Computed values

transition-state theory on r2SCAN+rVV10 (no better than guessing on published processes) gives the initial uptake of MoO2Cl2 after the inhibitor benzenethiol (100 Pa; a layer with a one-molecule gap in each cell wherever it stays) on Mo(110) (bare) against a-Si3N4 terminated by NH2 at 4.3 per nm² and NH at 4.3 per nm² (10 Pa precursor partial pressure) (remark: this method missed its lab check on sticking probabilities; first steps on ideal surfaces, not a film's selectivity; one patch of a glass that a learned potential made; the slab has a lower form; this approach missed its lab check on selectivity; uptake on Mo(110) may be too high) a log10 of the uptake rate on Mo(110) over that on Si3N4 (550 °C) of 5.7.